When BiTaSe4 [#8] (biaxially strained by +1% in the (100) plane) is calculated with PBE+D3(BJ), the density of states within about 0.2 eV of the Fermi energy is 0.345 states/eV per atom, the total energy per atom referenced to zero strain is 1.629 meV per atom and the average in-plane stress (σxx + σyy)/2 (tensile > 0) is 1.145 GPa.

We ran DFT-PBEsol on PdNiGe2 [#31] (biaxially strained by -3.6% in the (001) plane) and found that its density of states within about 0.2 eV of the Fermi energy is 0.343 states/eV per atom, its total energy per atom referenced to zero strain is 25.33 meV per atom and its average in-plane stress (σxx + σyy)/2 (tensile > 0) is -7.726 GPa.

When TiWN2 [#156] is calculated with DFT-PBE, the density of states within about 0.2 eV of the Fermi energy is 0.231 states/eV per atom and the ⟨vF⟩ is 2.585 10⁵ m/s.

We ran TPSS on ZrBrCl [P4/nmm] (on the lattice of TiBrCl) and found that its density of states within about 0.2 eV of the Fermi energy is 1.555 states/eV per atom.

We ran DFT-PBE on TaGa3 [#139] (P = 9 GPa) and found that its density of states within about 0.2 eV of the Fermi energy is 0.174 states/eV per atom and its ρ0 × λ (∥ c) is 33.54 10⁻¹⁶ Ω m².

We ran DFT-PBE on A15 V3Ge [Pm-3n] and found that its density of states within about 0.2 eV of the Fermi energy is 1.491 states/eV per atom.

We ran DFT-PBEsol on an atomically thin sheet of GeGa2Te4 and found that its density of states within about 0.2 eV of the Fermi energy is 0.289 states/eV per atom.

We ran DFT (LDA) on Zr2CoCu [Pm] (-0.75% uniaxial strain along [001]) and found that its density of states within about 0.2 eV of the Fermi energy is 0.894 states/eV per atom and its ⟨vF⟩ is 2.333 10⁵ m/s.